Computed values

Q: What does PBEsol, harmonic give for Hf3Ge2 [P4/mbm] (element: Ge)?
A: The PBEsol rms displacement of Ge along one axis at 298 K is 0.064 Å.

Q: What does PBEsol, harmonic give for RuGe [Pm-3m] (element: Ge)?
A: The PBEsol rms displacement of Ge along one axis at 298 K is 0.063 Å.